Simulation summary

At the PBE0-D3(BJ)/SMD//B3LYP-D4 level, the breaking of the Si-C bond by H2O attack on SiF3-CH3 (a molecular model of low-k organosilicate) in aqueous media (alternative associative route rather than the lowest found, in neat water with 3 additional explicit waters) (remark: this method missed its lab check) shows an overall free-energy barrier ΔG‡ (25 °C, largest climb from the reactants or any earlier minimum) of 147.5 kJ/mol.